RuCl₄* → RuCl₃* + Cl* on RuAl(100), Al-terminated, 4.7 C₂H₅ nm⁻² precoverage, 1.07 nm² cell / optB88-vdW//rev-vdW-DF2 (remark: the same calculation in rev-vdW-DF2 missed its lab check on clean surfaces' barriers; the barrier may be too high, as the path starts above the reactants' lowest state; the layer rearranges into a higher form than its reference, and a lower one may exist) / energy of the transition state relative to the gas-phase reactant: -3.88 eV / energy of the transition state less that on the clean surface, both relative to the gas: 2.59 eV
breakdown of Ru(CH$_{2}$CHCHCH$_{2}$)(CO)$_{3}$* into Ru(CH$_{2}$CHCHCH$_{2}$)(CO)$_{2}$* and CO* on an Ru(0001) surface carrying a preadsorbed O layer of 10.1 atoms per nm², 1.59 nm² cell / r²SCAN+rVV10//rev-vdW-DF2 (remark: the same calculation in rev-vdW-DF2 missed its lab check on clean surfaces' barriers; the barrier may be too high, as the path starts above the reactants' lowest state; the saddle has no imaginary mode on a rigid slab) / energy of the transition state relative to the gas-phase reactant: -1.73 eV